Calculated properties

alpha-quartz SiO2 (P3221), interstitial Cu, charge 0, spin 1/2, about C2 symmetry, nucleus: O with 2 Si at 1.62 Å, 4.57 Å from the atom with the most spin, mean of 2 alike by r2SCAN on HSE06 geometries (remark: this charge is never the stable one; in a test radical the isotropic part was over 25% off the all-electron value) -> isotropic ¹⁷O HFCC -5.51 MHz, ¹⁷O dipolar hyperfine coupling T (A∥ = a_iso + 2T) -1.27 MHz